Simulation summary

r²SCAN predicts that La2Pt4Ga3Si (C222) has a unit-cell parameter a of 5.958 Å, a b of 6.359 Å and a c-axis length of 10.15 Å.
HSE06 gives Fr2ScAgCl6 (Fm-3m) an electron effective mass of 0.58 m₀.
PBEsol gives the indium gold antimonide InAu2Sb (P4/mmm, #123) a calculated energy band gap of 0.00 eV.
PBEsol gives the (100) surface of praseodymium cobalt germanide PrCoGe (P4/nmm, #129) (thickness t = 6.1 Å) (remark: doubtful: the cells may be in different spin or electronic states, so their differences needn't come from the stated change) a net magnetization of 0.68 μB/atom.
r²SCAN gives the Y_{V} defect in AlV2C MAX phase (P6_3/mmc, #194) (1/16 substitution) an average DOS within approximately ±0.4 eV of the Fermi level of 0.529 states/eV per atom.
PBEsol predicts that a neutral Si vacancy in HfSiC2 (Pmc21) (32-atom cell, from the pure elements) has a formation energy E_f of 4.32 eV.
r²SCAN+SOC predicts that the neutral C_{i} defect in Sc-Ag-Ga compound Sc2AgGa (Fm-3m, #225) (32-site supercell) has an average DOS within approximately ±0.4 eV of the Fermi level of 0.637 states/eV per atom.
PET-MAD-S 1.6 (machine-learned potential) predicts that the neutral V_{Ag} defect (next to 10 Ag and 2 Ir) in Ir-Ag compound IrAg8 (I4/mmm, #139) (supercell size: 27 atoms, chemical potential limit: Ir-rich) has a formation energy E_f of 1.28 eV.
PBEsol gives a neutral Ar interstitial in SrPt3P (C2/m) (30-atom cell) an average DOS within approximately ±0.4 eV of the Fermi level of 0.339 states/eV per atom.
MS1 gives MgSO4 (F-43m, #216) an onset of the high-absorption region (α ≥ 10/μm) of 8.756 eV, an optical reflectance for 589 nm light of 2.506 %, a refractive index at 589 nm of 1.376, a k (589 nm) of 0.000, a refractive index at 193 nm of 1.484 and a k (193 nm) of 0.000. As measured, MgSO4 (phase not stated) has a refractive index of 1.58 (powder, filler pigment).
PBEsol gives a (010)-oriented La4N2SSe2 surface (C2/m, #12) (thickness t = 4.0 Å) an ionization potential of 3.49 eV.
BEEF-vdW gives the (010) surface of copper bismuth sulfide Cu3BiS4 (Pmn2_1, #31) (thickness t = 13.0 Å) an average DOS within approximately ±0.2 eV of the Fermi level of 0.784 states/eV per atom.
r²SCAN gives a (100)-oriented AgLaOSe surface (P4/nmm, #129) (thickness t = 10.2 Å) an ionization potential of 3.79 eV.
vdW-DF2 gives Ba2NiBiO6 (I4/mmm) (remark: doubtful) an average DOS within approximately ±0.4 eV of the Fermi level of 0.492 states/eV per atom.
r²SCAN gives the Nb-W-Mo compound Nb4W3Mo2 (P-3m1, #164) a calculated energy band gap of 0.00 eV.
r²SCAN predicts that the sodium copper zirconium fluoride NaCuZr2F11 (P-1, #2) has a unit-cell parameter a of 5.435 Å, a b of 5.785 Å and a c-axis length of 7.649 Å.
optB88-vdW gives SnPb2SeTe2 (P1, #1) a calculated max. energy gap near EF of 0.311 eV and a calculated energy gap between occupied and unoccupied states of 0.311 eV.
r²SCAN+SOC gives the S_{N} defect in titanium tantalum nitride Ti3TaN (Pm-3m, #221) (1/8 substitution) a substitution energy E_sub of 2.01 eV.
BEEF-vdW predicts that InGa5Sb3Bi3 (Pmm2, #25) has a calculated energy band gap of 0.00 eV.
r²SCAN+rVV10 gives a 2D sheet of InSn2SbTe5 (P2_1, #4) (layer count 2) (remark: doubtful: differences from other cells or methods may come from unequal k-meshes, smearings or other settings) a hole effective mass (harmonic mean over directions) of 0.246 m₀.
HSE06 gives the Pb_{Zn} defect in chalcopyrite ZnSiAs2 (I-42d, #122) (1/10 substitution) a substitution energy E_sub of 2.45 eV.
r²SCAN predicts that the Sr_{V} defect in B2 RuV (1/16 substitution) has a substitution energy E_sub of 3.57 eV.
r²SCAN predicts that the neutral V_{Cu} defect in Ti-Ni-Cu compound TiNi5Cu2 (I4/mmm, #139) (32-site supercell) has a mean radial displacement of the defect's first coordination shell (positive outward) of -0.027 Å and a maximum host-atom displacement Δr_max of 0.037 Å.
PET-MAD-S 1.6 (machine-learned potential) gives the Cu-Au-In compound Cu7AuIn (Imm2, #44) an isotropic aggregate VS of 2.092 km s⁻¹ and a Debye temperature ΘD from the average sound velocity of 295.1 K.